Q: What does r2SCAN give for a Zn atom (bonded to 4 O at 1.92 to 2.02 Å) in amorphous InGaZnO4 with a low mass density of 4.75 g cm⁻³ (defect-free quenched configuration #3) (remark: such values missed their lab check; a learned potential made the glass)?
A: The ⁶⁷Zn quadrupole coupling constant (C_Q) is -20.5 MHz and the EFG asymmetry parameter η is 0.74.

Task: estimate the LAK on r2SCAN geometries result for a Zn atom (bonded to 3 O; to 4 O without the defect; 2.56 Å from the defect) at an O vacancy holding two H (charge +2; as one H on metal and a hydroxyl; the missing O was bonded to 3 In and 1 Zn; nearest metals In at 2.0 Å, Zn at 2.1 Å, In at 2.3 Å, In at 2.7 Å and Ga at 3.1 Å) in amorphous In-Ga-Zn oxide (In:Ga:Zn = 4:2:3) (remark: such values missed their lab check; a learned potential made the glass).
Answer: ⁶⁷Zn quadrupole coupling constant (C_Q) 51.4 MHz

Task: estimate the HSE06 on r2SCAN geometries result for a Zn atom (bonded to 5 O; 3.60 Å from the defect) at interstitial H (charge +1; as a hydroxyl; nearest metals Zn at 2.3 Å, Zn at 2.5 Å, Ga at 2.5 Å, In at 2.9 Å and Ga at 3.0 Å) in amorphous In-Ga-Zn oxide (In:Ga:Zn = 1:1:2) (remark: such values missed their lab check; a learned potential made the glass).
Answer: ⁶⁷Zn quadrupole coupling constant (C_Q) -25.1 MHz

Task: estimate the r2SCAN result for a Zn atom (bonded to 4 O; 2.85 Å from the defect) at an O vacancy holding two H (charge 0; as two H on metals; the missing O was bonded to 3 In and 1 Zn; nearest metals In at 2.1 Å, Zn at 2.1 Å, In at 2.2 Å, In at 2.6 Å and Zn at 2.9 Å) in amorphous In-Zn oxide (In:Zn = 1:3) (remark: such values missed their lab check; a learned potential made the glass; the sign means little, as η is near 1).
Answer: ⁶⁷Zn quadrupole coupling constant (C_Q) -19.8 MHz and EFG asymmetry parameter η 0.94

Q: What does HSE06 on r2SCAN geometries give for a Zn atom (bonded to 4 O; 3.45 Å from the defect) at interstitial H (charge +1; as a hydroxyl; nearest metals Zn at 2.5 Å, Zn at 2.5 Å, Zn at 2.5 Å, Zn at 2.6 Å and Zn at 2.7 Å) in amorphous In-Zn-O with In:Zn = 1:5 (remark: such values missed their lab check; a learned potential made the glass)?
A: The ⁶⁷Zn quadrupole coupling constant (C_Q) is -25.6 MHz.

Q: What does r2SCAN with semicore states give for a Zn atom (bonded to 5 O at 1.94 to 2.39 Å) in In-Ga-Zn oxide (amorphous, 3:1:2 metal atomic ratio) (defect-free quenched configuration #1) (remark: such values missed their lab check; a learned potential made the glass)?
A: The ⁶⁷Zn quadrupole coupling constant (C_Q) is -15.2 MHz.

Q: What does LAK on r2SCAN geometries give for a Zn atom (bonded to 5 O; 3.69 Å from the defect) at an O vacancy holding one H (charge -1; as H on metal; the missing O was bonded to 1 In and 3 Zn; nearest metals Zn at 1.8 Å, Zn at 2.1 Å, In at 2.2 Å, Zn at 2.4 Å and Zn at 3.3 Å) in amorphous In-Zn-O with In:Zn = 1:1 (remark: such values missed their lab check; a learned potential made the glass; it may ionize in a larger cell; metals trap two of the electrons, and in HSE06 such forms are almost never as stable as charge +1)?
A: The ⁶⁷Zn quadrupole coupling constant (C_Q) is -16.9 MHz.

Task: estimate the LAK on r2SCAN geometries result for a Zn atom (bonded to 4 O; 2.50 Å from the defect) at interstitial H (charge +1; as a hydroxyl; nearest metals Ga at 2.4 Å, Zn at 2.5 Å, Zn at 2.5 Å, Zn at 2.6 Å and Zn at 2.8 Å) in amorphous Ga-Zn-O with Ga:Zn = 1:2 (remark: such values missed their lab check; a learned potential made the glass; includes a lasting rearrangement of the glass).
Answer: ⁶⁷Zn quadrupole coupling constant (C_Q) -5.3 MHz